Calculated properties

Within CAM-B3LYP, MgNaSb (P4/nmm, tetragonal) is found to have a calculated energy band gap of 4.19 eV.